First-principles data

| crystal | symmetry | method | remark | highest-frequency Γ mode without LO–TO splitting [cm-1] |
|---|---|---|---|---|
| ZrTi3VN5 | I4mm | MACE-MPA-0 (machine-learned potential) | without LO-TO splitting | 551 |
| Tl3Br2I | P-6m2 | PET-MAD-S 1.6 (machine-learned potential) | without LO-TO splitting | 105 |
| monoclinic Re2SiGe | P21, monoclinic | PET-OMAD-S (machine-learned potential) | without LO-TO splitting | 440 |
| hexagonal Ti4CoAlN2 (titanium cobalt aluminum nitride) | P-6m2, hexagonal | PET-OMat-S (machine-learned potential) | without LO-TO splitting | 573 |
| orthorhombic Mn-Co compound MnCo3 | Pmmm, orthorhombic | PBE | without LO-TO splitting | 247 |
| orthorhombic PdNiGeSi | Pmn21, orthorhombic | MACE-MPA-0 (machine-learned potential) | without LO-TO splitting | 307 |
| trigonal CoNiTe4 (cobalt nickel telluride) | P-3m1, trigonal | MACE-MPA-0 (machine-learned potential) | without LO-TO splitting | 212 |
| Si3Ge2Sn | P3m1 | PET-OMAD-S (machine-learned potential) | without LO-TO splitting | 453 |
| orthorhombic Ga2AlPAs2 | Imm2, orthorhombic | PBE | without LO-TO splitting | 401 |
| trigonal Ag-In compound Ag2In3 | P-3m1, trigonal | PBEsol | without LO-TO splitting | 138 |
| monoclinic SnGe4Se2Te3 | Cm, monoclinic | PET-OMat-S (machine-learned potential) | without LO-TO splitting | 183 |
| monoclinic Ga4AlAs5 (gallium aluminum arsenide) | Cm, monoclinic | MACE-MPA-0 (machine-learned potential) | without LO-TO splitting | 332 |
| Ti2N2O | Cmc21 | MACE-MPA-0 (machine-learned potential) | without LO-TO splitting | 743 |
| hexagonal InGaS2 (indium gallium sulfide) | P63mc, hexagonal | PET-MAD-S 1.6+D3(BJ) (machine-learned potential) | without LO-TO splitting | 329 |
| monoclinic lanthanum lutetium oxide (LaLuO3) | P21/m, monoclinic | PBE | without LO-TO splitting | 540 |
| trigonal GaAl3N3P | P3m1, trigonal | PBE | without LO-TO splitting | 717 |